{"formula": "amorphous In-Ga oxide (In:Ga = 1:2)", "case": "Ga atom (bonded to 5 O; 3.87 Å from the defect) at an O vacancy holding one H (charge +1; as H on metal; the missing O was bonded to 3 Ga; nearest metals Ga at 1.6 Å, Ga at 2.8 Å, Ga at 2.9 Å, In at 3.1 Å and Ga at 3.5 Å)", "xc": "LAK on r2SCAN geometries", "remark": "such values missed their lab check; a learned potential made the glass", "nuclear quadrupole coupling constant C_Q of ⁷¹Ga [MHz]": 11.9}
{"formula": "MgAl2O4 (amorphous)", "case": "one Kr atom, at one cell's bottleneck, in a ring of 5 Al, 1 Mg and 6 O atoms, centred 1.3 Å from the nearest atom of the undisturbed glass, closest contact Kr to O 2.50 Å", "xc": "r2SCAN+rVV10", "remark": "a learned potential made the glass; bonds of the glass change; a lower path may be missing", "jump length across the barrier [angstrom]": 3.1, "maximum net displacement of a glass atom in the jump over the barrier [angstrom]": 1.3, "barrier height of that single hop above the higher of its two minima, at coarser numerical settings [eV]": 0.19, "hopping barrier for that one jump from its deeper minimum, using coarser settings [eV]": 1.92}
{"formula": "water interstitial (H2O or 2 OH) in amorphous In-Ga-Zn oxide of atomic ratio In:Ga:Zn = 1:2:1", "case": "at a site beside a void where it rests at charge 0 as two hydroxyls, with O bonded to Ga at 1.96 Å, Ga at 1.98 Å, and O bonded to In at 2.22 Å, In at 2.27 Å, In at 2.28 Å, Fermi level at the conduction band minimum, against water vapour", "xc": "HSE06 (relaxed in HSE06)", "remark": "a learned potential made the glass; not checked against measurements, and a related check on crystals missed; without dispersion; one site in one model", "defect formation energy E^f[X^q] for q = 0 [eV]": -1.47}
{"formula": "gas-phase oxidative addition Ru(cymene) + H2S → RuH(cymene)(SH)", "case": "cymene: p-cymene", "xc": "ωB97X-D3(BJ) (ωB97X-V for some structures)", "remark": "spin-contaminated", "ΔS‡(298 K, 1 bar) relative to separated reactants on the singlet surface [J/(mol K)]": -151.6, "zero-point energy of the singlet transition state relative to the separated reactants [kJ/mol]": 4.3}